At the r2SCAN level, one impact of a neutral 14.3 eV Xe atom on pristine platinum (111) surface (incident axis tilted 45° from the surface normal, two top-layer Pt atoms 1.61 and 1.20 Å off axis, slab T = 0 K, at the time step of largest force on the projectile) (remark: not checked against measurements; one trajectory, not a mean) shows a potential energy (relative to the slab at rest and the projectile far away) of 4.68 eV.